{"formula": "Si-terminated C49-TiSi₂(021) (unit cell with a < c < b) with an adsorbed layer of SiH₃", "case": "1.36 nm² cell", "xc": "RPBE//rev-vdW-DF2", "remark": "not checked against measurements", "average formation energy per adsorbate at a coverage of 0.7 nm⁻², relative to gas-phase SiH₄ and H₂ [eV]": -0.44, "average formation energy per adsorbate at a coverage of 3.7 nm⁻², relative to gas-phase SiH₄ and H₂ [eV]": -0.19, "average formation energy per adsorbate at a coverage of 5.2 nm⁻², relative to gas-phase SiH₄ and H₂ [eV]": -0.12, "average formation energy per adsorbate at a coverage of 8.8 nm⁻², relative to gas-phase SiH₄ and H₂ [eV]": 0.43, "average formation energy per adsorbate at a coverage of 9.6 nm⁻², relative to gas-phase SiH₄ and H₂ [eV]": 0.55}
{"formula": "OH* on Mo(111)", "case": "1.2 nm² cell", "xc": "optB88-vdW//rev-vdW-DF2", "remark": "at best metastable in rev-vdW-DF2", "average formation energy per adsorbate at a coverage of 13.3 nm⁻², relative to gas-phase H₂O and H₂ [eV]": -1.18}
{"formula": "an adlayer of SiCl on Rh(211)", "case": "1.07 nm² cell", "xc": "optB88-vdW//rev-vdW-DF2", "remark": "the surface itself rearranges", "average formation energy ΔE_form per adsorbed species at 11.2 adsorbates/nm², with gaseous SiH₄, HCl and H₂ as references [eV]": -2.37}
{"formula": "adsorbate layer of OH on CoSi₂(111) with Si termination", "case": "1.12 nm² cell", "xc": "r2SCAN+rVV10//rev-vdW-DF2", "remark": "not checked against measurements; the surface itself rearranges; lies above a mixture of thinner and denser layers in rev-vdW-DF2; may be far too high, as forms that rebuild the surface were set aside", "average formation energy per adsorbate at a coverage of 16.1 nm⁻², relative to gas-phase H₂O and H₂ [eV]": -0.92}
{"formula": "adlayer of hfac on Cu(111)", "case": "1.41 nm² cell, hfac: hexafluoroacetylacetonate", "xc": "optB88-vdW//rev-vdW-DF2", "remark": "not checked against measurements; a forced packing, past saturation", "integral formation energy per adsorbate at 4.3 nm⁻² coverage, vs. H₂O(g), CH₄(g), HF(g) and H₂(g) [eV]": 9.59}
{"formula": "F adlayer on MnP-structured RhSi(011), Si-terminated, indexed in the b < a < c axis setting", "case": "1.58 nm² cell", "xc": "optB88-vdW//rev-vdW-DF2", "remark": "not checked against measurements; the surface itself rearranges; lies above a mixture of thinner and denser layers in rev-vdW-DF2; may be far too high, as forms that rebuild the surface were set aside", "average formation energy per adsorbate at a coverage of 10.1 nm⁻², relative to gas-phase F₂ [eV]": -3.76}
{"formula": "Al(CH₃)* on W(110)", "case": "1.14 nm² cell", "xc": "optB88-vdW//rev-vdW-DF2", "remark": "not checked against measurements; a forced packing, past saturation", "ΔEf per adsorbate at 11.4 nm^-2 vs. Al(s), CH₄(g), H₂(g), mean [eV]": -0.48, "ΔEf per adsorbate at 12.3 nm^-2 vs. Al(s), CH₄(g), H₂(g), mean [eV]": -0.18}
{"formula": "cyclopentadienyl on NiAl(110) with mixed Al–Ni termination", "case": "1.64 nm² cell", "xc": "optB88-vdW//rev-vdW-DF2", "remark": "not checked against measurements; lies above a mixture of thinner and denser layers in rev-vdW-DF2", "average formation energy per adsorbate at a coverage of 3.7 nm⁻², relative to gas-phase CH₄ and H₂ [eV]": 5.71}
{"formula": "an adlayer of SiH3 on Si-terminated Mo5Si3(110)", "case": "1.01 nm² cell", "xc": "r2SCAN+rVV10//rev-vdW-DF2", "remark": "not checked against measurements", "average formation energy per adsorbate at a coverage of 1.0 nm⁻², relative to gas-phase SiH₄ and H₂ [eV]": -1.38, "average formation energy per adsorbate at a coverage of 2.0 nm⁻², relative to gas-phase SiH₄ and H₂ [eV]": -1.34, "average formation energy per adsorbate at a coverage of 3.0 nm⁻², relative to gas-phase SiH₄ and H₂ [eV]": -1.28, "average formation energy per adsorbate at a coverage of 5.0 nm⁻², relative to gas-phase SiH₄ and H₂ [eV]": -1.01, "average formation energy per adsorbate at a coverage of 6.0 nm⁻², relative to gas-phase SiH₄ and H₂ [eV]": -0.95, "average formation energy per adsorbate at a coverage of 7.0 nm⁻², relative to gas-phase SiH₄ and H₂ [eV]": -0.81}
{"formula": "CN-covered Si-terminated IrSi(011) (cell axes b < a < c)", "case": "1.57 nm² cell", "xc": "rev-vdW-DF2", "remark": "not checked against measurements; the surface itself rearranges; at best metastable in rev-vdW-DF2; may be far too high, as forms that rebuild the surface were set aside", "average formation energy ΔE_form per adsorbed species at 13.3 adsorbates/nm², with gaseous CH₄, NH₃ and H₂ as references [eV]": 3.37}
{"formula": "an adlayer of CH on Co(0001)", "case": "0.85 nm² cell", "xc": "optB88-vdW//rev-vdW-DF2", "remark": "not checked against measurements; the program warned about an electronic state", "average formation energy per adsorbate at a coverage of 9.4 nm⁻², relative to gas-phase CH₄ and H₂ [eV]": 1.01, "average formation energy per adsorbate at a coverage of 11.8 nm⁻², relative to gas-phase CH₄ and H₂ [eV]": 1.13}
{"formula": "an adlayer of atomic O on Sc/Si-terminated ScSi(010) (axes c < a < b)", "case": "1.16 nm² cell", "xc": "RPBE//rev-vdW-DF2", "remark": "not checked against measurements; the program warned about an electronic state", "average formation energy per adsorbate at a coverage of 0.9 nm⁻², relative to gas-phase O₂ [eV]": -3.67}
{"formula": "an adlayer of atomic Ru on Al-terminated RuAl(100)", "case": "1.07 nm² cell", "xc": "RPBE//rev-vdW-DF2", "remark": "not checked against measurements; lies above a mixture of thinner and denser layers in rev-vdW-DF2", "E_form per adsorbate (mean, 3.7 nm⁻², μ_Ru = bulk Ru) [eV]": 0.97, "E_form per adsorbate (mean, 5.6 nm⁻², μ_Ru = bulk Ru) [eV]": 0.90, "E_form per adsorbate (mean, 7.4 nm⁻², μ_Ru = bulk Ru) [eV]": 0.82, "E_form per adsorbate (mean, 9.3 nm⁻², μ_Ru = bulk Ru) [eV]": 0.74, "E_form per adsorbate (mean, 14.9 nm⁻², μ_Ru = bulk Ru) [eV]": 0.55, "E_form per adsorbate (mean, 18.6 nm⁻², μ_Ru = bulk Ru) [eV]": 0.47}
{"formula": "adlayer of dmap on Ni/Si-terminated NiSi(111)", "case": "1.54 nm² cell, dmap: 1-dimethylamino-2-propoxide", "xc": "optB88-vdW//rev-vdW-DF2", "remark": "not checked against measurements; a forced packing, past saturation", "integral formation energy per adsorbate at 4.5 nm⁻² coverage, vs. CH₄(g), H₂O(g), NH₃(g) and H₂(g) [eV]": 3.39}
{"formula": "F adatom layer on the Si-terminated (112) face of tetragonal-phase WSi₂", "case": "1.24 nm² cell", "xc": "RPBE//rev-vdW-DF2", "remark": "not checked against measurements; the surface itself rearranges; may be far too high, as forms that rebuild the surface were set aside", "average formation energy per adsorbate at a coverage of 19.3 nm⁻², relative to gas-phase F₂ [eV]": -3.34, "average formation energy per adsorbate at a coverage of 23.3 nm⁻², relative to gas-phase F₂ [eV]": -3.14}
{"formula": "OH adlayer on the Al-terminated θ-CuAl₂(001) surface", "case": "1.46 nm² cell", "xc": "RPBE//rev-vdW-DF2", "remark": "not checked against measurements; the surface itself rearranges; lies above a mixture of thinner and denser layers in rev-vdW-DF2", "average formation energy per adsorbate at a coverage of 5.5 nm⁻², relative to gas-phase H₂O and H₂ [eV]": -1.12, "average formation energy per adsorbate at a coverage of 8.2 nm⁻², relative to gas-phase H₂O and H₂ [eV]": -1.16}